Simulation summary

Formula, System, Theory, Remark, Result
non-crystalline SiO2 with 4.1 surface OH groups per square nanometer, "reaction O-H* + WF6 → O-WF5* + HF at a full inhibitor layer of (dimethylamino)trimethylsilane (bound by SiMe3(NMe2) + H* → SiC3H9* + C2H7N; 2.8 per nm²), less one molecule per cell,, 1.45 nm² surface unit cell", r2SCAN+rVV10, one patch of a glass that a learned potential made; the slab has a lower form, Bader charge of the reacting O atom at the transition state -1.41 e; Bader charge of the reacting H atom at the transition state 0.70 e; Bader charge of the reacting W atom at the transition state 3.44 e; Bader charge of the reacting F atom at the transition state -0.69 e
"single Cu atom on bicrystalline freestanding monolayer h-BN, 21.8° tilt boundary, 5-7 ring structure with B-B bonds", "adatom arriving from the upper side, at its relaxed position", r2SCAN+rVV10, this method missed its lab check, height above the sheet's mid-plane 2.11 Å
amorphous indium gallium zinc oxide with an atomic ratio of In:Ga:Zn = 5:1:6, nearest metal to an H on metal at interstitial H (charge -1), LAK ΔSCF on r2SCAN geometries, not checked against measurements; a learned potential made the glass; some sites include a lasting rearrangement of the glass; most sites probably have a lower form, scatter (1σ) of the core-level In 3d binding-energy shift (over 6 sites where that is In) 0.26 eV; scatter (1σ) of the core-level Zn 2p binding-energy shift (over 9 sites where that is Zn) 0.13 eV
amorphous indium-gallium oxide (1:5 In:Ga), "Ga atom (bonded to 5 O; 3.15 Å from the defect) at an O vacancy holding two H (charge 0; as two H on metals; the missing O was bonded to 1 In and 3 Ga; nearest metals Ga at 2.1 Å, Ga at 2.1 Å, In at 2.3 Å, Ga at 2.8 Å and In at 3.5 Å)", DFT-r2SCAN, such values missed their lab check; a learned potential made the glass, quadrupole coupling C_Q of ⁷¹Ga 11.2 MHz; field-gradient asymmetry η 0.72
CH3CH2CH2* dissociation to CH3CH2CH* + H* at the (321) surface of molybdenum, -, harmonic transition-state theory on optB88-vdW//rev-vdW-DF2, the same calculation in rev-vdW-DF2 missed its lab check on barriers, "log10 of the forward rate constant in s⁻¹ (200 °C) 5.7; log10 of the forward rate constant in s⁻¹ (300 °C) 6.9; log10 of the forward rate constant in s⁻¹ (400 °C) 7.7; log10 of the backward rate constant in s⁻¹ (300 °C, per site at unit coverages) 5.5"
iridium in place of an copper atom in amorphous Cu50Ta50, averaged over sites, RPBE on r2SCAN geometries, not checked against measurements; a learned potential made the glass; only 2 sites gave a value; sites were chosen for an easy hop of the host's atom, binding energy to a neighbouring Cu vacancy (positive if they attract) 0.06 eV; barrier to hop into a neighbouring Cu vacancy 0.82 eV
Ir(111) with 1.0 Br per nm² on its terrace, "etch step *IrBr2 + *Br → IrBr3(g) (the Ir is an adatom, and takes Br from the terrace), 1.02 nm² cell", r2SCAN+rVV10, -, zero-point correction to the activation barrier -0.01 eV
N_O at the 180° domain wall on (010) in polar orthorhombic Hf0.5Zr0.5O2 (space group Pca2_1), "tetragonal mode preserved across the wall, polar layers in registry, layered cation order along c, q = -1, defect at (0.25, 0.75, 0.25) in the nonpolar parent cell, 3-fold coordinated O site, one defect per 53 Å² of wall, wall motion with O remaining in its cation tetrahedron", HSE06 on r2SCAN+rVV10 geometries, not checked against measurements, barrier for the same area of wall without the defect 0.145 eV
gaseous InHI, name: hydridoiodoindium, r2SCAN-D4//ωB97X-D3(BJ), "not checked against measurements; probably a little low, as the bonds to iodine come out too short", vertical electron affinity 1.61 eV; anion vertical detachment energy 2.41 eV
wurtzite Ga0.75Sc0.25N with Lu on 2.08% of the cation sites, "stress-free, one quasi-random Ga35Sc12LuN48 cell, single domain", DFT (LDA), not checked against measurements, elastic constant C11 298 GPa; elastic constant C12 145 GPa; elastic constant C13 126 GPa; elastic constant C33 259 GPa; elastic constant C44 77 GPa
rutile TiO2 with 4 La for Ti and 2 O vacancies in 8 formula units, "lowest arrangement found, stress-free, space group Cc, the ideal rutile cell's axes a ≤ b", DFT (LDA), not checked against measurements; the rutile cell is probably only metastable; the rutile cell is partly reconstructed, lattice constant a 4.799 Å; lattice constant b 4.799 Å; lattice constant c 3.278 Å; volume per formula unit 37.44 Å³; largest deviation of a cell angle from 90° 7.1 degrees
"Hf0.5Zr0.5O2:Ca (Pca2₁, 3.12% cation-site substitution, 1.56% of O sites vacant for charge balance)", "ε_xx = ε_yy = -2% referred to the polar phase's (111) plane, this phase's own lowest-energy orientation, one SQS realization, Zr16Hf15CaO63", DFT-r2SCAN, not checked against measurements, shortest edge of the pseudocubic cell 5.026 Å; middle edge of the pseudocubic cell 5.069 Å; longest edge of the pseudocubic cell 5.221 Å
clean TiN(100), "reaction [C2H5S]* + Ru(tmm)(CO)3 → [C2H5S]Ru(tmm)(CO)2* + CO (Ru(tmm)(CO)3 = tricarbonyl(trimethylenemethane)ruthenium) at a full inhibitor layer of ethanethiol (bound by EtSH → C2H5S* + ½ H2; 5.0 per nm²), 1.78 nm² surface unit cell", rev-vdW-DF2//r2SCAN+rVV10, not checked against measurements; an unconfirmed saddle; its electronic state is in doubt; other bonds change too, activation barrier (from the adsorbed state) 2.23 eV
amorphous In-Zn oxide (In:Zn = 1:2), "O atom (bonded to 4 In; 3.68 Å from the defect) at interstitial H (charge -1; as a hydroxyl; nearest metals Zn at 2.3 Å, Zn at 2.4 Å, Zn at 2.5 Å, In at 2.8 Å and Zn at 3.0 Å)", LAK on r2SCAN geometries, "such values missed their lab check; a learned potential made the glass; metals trap two of the electrons, and in HSE06 such forms are almost never as stable as charge +1", quadrupole coupling C_Q of ¹⁷O 4.31 MHz
aluminum nitride, "(Va_Al + Zr_Al) complex, lowest formation energy configuration for each q", DFT-r2SCAN, not checked against measurements, "lowest principal value of the elastic dipole (positive if it expands the crystal) (charge -2, Fermi level at the valence band top) -11.2 eV; middle principal value of the elastic dipole (positive if it expands the crystal) (charge -2, Fermi level at the valence band top) 27.9 eV; highest principal value of the elastic dipole (positive if it expands the crystal) (charge -2, Fermi level at the valence band top) 30.7 eV"
monoclinic hafnium oxide, "N_O, charge -1, on the O site with 4 Hf at 2.14 to 2.25 Å, atom: O with 3 Hf at 2.02 to 2.15 Å and 1 N at 2.57 Å, 2.6 Å from the defect", r2SCAN ΔSCF, such values missed their lab check, core-level O 1s binding-energy shift (relative to the same site in the perfect crystal) -0.38 eV; core-level O 1s binding-energy shift (relative to the mean over O's sites in the perfect crystal) -0.63 eV; initial-state part of the O 1s shift (relative to the same site in the perfect crystal) -0.34 eV; final-state (screening) part of the O 1s shift (relative to the same site in the perfect crystal) -0.04 eV
hydroxylated bixbyite In2O3(111) (3.4 bridging OH per nm²) with adsorbed NH2, "molecular adsorbate, areal density 0.56 nm⁻²", r2SCAN+rVV10, "a self-trapped state could be lower; the gap nearly closes, so it's sensitive to the cell and method; a bond of the surface opens", nonlocal dispersion term of the adsorption energy -0.16 eV; zero-point energy change on adsorption 0.27 eV; highest harmonic wavenumber of the adsorbate 3477 cm-1
gas-phase dissociation Cu(OiPr) → Cu + OiPr, -, r2SCAN-D4//ωB97X-D3(BJ), not checked against measurements, bond dissociation energy at 0 K 2.64 eV
the aqueous reaction CH3C(O)OOH + Si(OH)(GeH3)(SiH3)2 → CH3COOH + Si(OH)(GeH3)(SiH3)(OSiH3), "undissociated molecules at 1 mol/L in pure water, no explicit solvent", LC-ωPBE-D3(BJ)/SMD//B3LYP-D4, checked against only a few measurements, Gibbs energy of reaction at 25 °C -511.8 kJ/mol
formation of IrCl(CO)2 and SiCl3OC(CH3)(CHC(CH3)(O)) from Ir(acac)(CO)2 and SiCl4 via gas-phase ligand exchange, acac: acetylacetonate, transition-state theory with Eckart tunneling on PW6B95-D3(BJ)//ωB97X-D3(BJ), not checked against measurements, "log10 of the rate constant in cm³ molecule⁻¹ s⁻¹ (100 °C, high-pressure limit) -28.5; log10 of the rate constant in cm³ molecule⁻¹ s⁻¹ (200 °C, high-pressure limit) -25.8; log10 of the rate constant in cm³ molecule⁻¹ s⁻¹ (300 °C, high-pressure limit) -24.0; log10 of the rate constant in cm³ molecule⁻¹ s⁻¹ (400 °C, high-pressure limit) -22.7"
amorphous Zn2SiO4, "reaction Si-O + H2O → Si-OH + H-O of one molecule with one Si-O bond, at one 1.59 Å bond picked for a low product, with the attacked Si bonded to 4 O, and the leaving O to 1 Si and 1 Zn at an angle of 145° to the bond", r2SCAN on r2SCAN+rVV10 geometries, the same calculation in r2SCAN+rVV10 missed its lab check on reaction energies; a learned potential made the glass; other bonds change too; the search is unsure in glasses with a metal; the molecule splits at another bond first, "reaction energy (from the free gas and the empty glass, negative if favourable) -1.83 eV"
Sn on Ta's site in amorphous TaC, mean over sites, PBEsol on r2SCAN geometries, not checked against measurements; a learned potential made the glass, substitution energy (against bulk Sn and bulk Ta) 3.86 eV
"solid Hf(C14H24N)(C7H7) (C14H24N has SMILES Cc1c(C(C)(C)C)[n-]c(C(C)(C)C)c1C, C7H7 has SMILES C1=CC=C[CH-]C=C1)", "molecular crystal, space group P212121, 4 formula units per primitive cell, hypothetical packing copied from the Zr analogue", r2SCAN+rVV10//rev-vdW-DF2, the same calculation in rev-vdW-DF2 missed its lab check on differences between like compounds, static sublimation energy (no vibrations) 133.4 kJ/mol; sublimation enthalpy at 298 K (estimated as the static energy minus 2RT) 128.5 kJ/mol
"a-InGaZnO4 (low density, 5.24 g/cc)", "O atom (bonded to 2 Ga and 1 Zn; 2.85 Å from the defect) at an O vacancy holding one H (charge -1; as H on metal; the missing O was bonded to 2 In and 2 Zn; nearest metals In at 1.5 Å, In at 2.1 Å, Zn at 2.5 Å, Zn at 2.6 Å and Ga at 3.9 Å)", LAK on r2SCAN geometries, "such values missed their lab check; a learned potential made the glass; metals trap two of the electrons, and in HSE06 such forms are almost never as stable as charge +1", quadrupole coupling C_Q of ¹⁷O 4.65 MHz
lone Zr atom on a substrate-free pristine 1T-TiS2 single layer, adatom at its binding site, r2SCAN+rVV10, this method missed its lab check, distance from the sheet's mid-plane 2.48 Å
MeOH adsorbate on a clean MgO(100) surface, "molecular adsorbate, areal density 0.71 nm⁻²", HSE06-D3//r2SCAN+rVV10, -, adsorption energy (negative if bound) -0.76 eV
NH2NH* dissociation into NH2* and NH* on W(110), -, harmonic transition-state theory on rev-vdW-DF2, this method missed its lab check on barriers, "log10 of the forward rate constant in s⁻¹ (200 °C) 10.3; log10 of the forward rate constant in s⁻¹ (300 °C) 10.9; log10 of the forward rate constant in s⁻¹ (400 °C) 11.3; log10 of the backward rate constant in s⁻¹ (300 °C, per site at unit coverages) -11.4"
non-crystalline TiO2 with 4.1 surface OH groups per square nanometer, "inhibitor layer of trimethoxy(propyl)silane (bound by Si(nPr)(OMe)3 + H* → SiC5H13O2* + CH4O), 1.46 nm² surface unit cell", ωB97M-V//r2SCAN+rVV10, r2SCAN+rVV10 missed its lab check on layers' densities and losses; one patch of a glass that a learned potential made; sensitive to the site, reaction energy per added molecule (from 0 to 0.7 per nm²) -1.32 eV; reaction energy per added molecule (from 0.7 to 1.4 per nm²) -1.06 eV; reaction energy per added molecule (from 1.4 to 2 per nm²) -0.72 eV; reaction energy per added molecule (from 2 to 2.7 per nm²) -0.34 eV
the Σ5 (310)[001] symmetric tilt grain boundary in rock-salt HfN, -, DFT-r2SCAN, a lower structure may exist, shortest Hf-Hf distance 2.97 Å; shortest Hf-N distance 2.13 Å; shortest N-N distance 3.00 Å
uncharged aqueous species [Ge(C2H4NO2)(OH)3], "trigonal bipyramidal, singlet, ligand bound by 1 O on N and 1 carbonyl O, protonated at amide N; ligand, in any protonation state: acetohydroxamate", ωB97M-V/SMD//B3LYP-D4 with no outer waters, -, Wiberg bond order from Ge to the ligand's O on N 0.59; Wiberg bond order from Ge to the ligand's carbonyl O 0.37; lowest Wiberg bond order from Ge to hydroxide 0.69; highest Wiberg bond order from Ge to hydroxide 0.75
4H-silicon carbide, "(H_i + Al_Si) complex, 4H polytype, charge 0, Cs symmetry, local vibrational mode: the highest of 4, mainly a stretch of C-H", HSE06 at r2SCAN's lattice, "rough, as the stretch pulls hard on its neighbours", harmonic wavenumber 2971 cm-1
an extra Rh atom in amorphous HfO2, mean over cells' lowest sites, DD-PBE0 on r2SCAN geometries, not checked against measurements; a learned potential made the glass, transition level above valence band (+3/+1) 2.37 eV; transition level above valence band (+1/0) 3.94 eV; transition level above valence band (0/-1) 4.11 eV